nitrogen occupying one sulfur site in a single layer of 2H-WS2 in vacuum with both in-plane lattice constants expanded by 4% by r2SCAN+rVV10 (remark: a lower bound, as the guest's own compounds aren't counted; not checked against measurements) → formation energy when neutral (W-rich, with N from N2 gas) 0.71 eV, formation energy when neutral (S-rich, with N from N2 gas) 1.91 eV
boron atom replacing selenium in a free-standing 2H-WSe2 monolayer by rev-vdW-DF2 (remark: not checked against measurements) → formation energy when neutral (from α-B and solid Se) 3.27 eV
Na substituting for B in free-standing single-layer h-BN by r2SCAN+rVV10 (remark: a lower bound, as the guest's own compounds aren't counted; not checked against measurements) → formation energy when neutral (B-rich, with Na from bcc Na) 7.02 eV, formation energy when neutral (N-rich, with Na from bcc Na) 4.33 eV
O substituting for Se in free-standing monolayer 1T-PtSe2 by rev-vdW-DF2 (remark: a lower bound, as the guest's own compounds aren't counted; not checked against measurements) → formation energy when neutral (Pt-rich, with O from O2 gas) -0.24 eV, formation energy when neutral (Se-rich, with O from O2 gas) 0.20 eV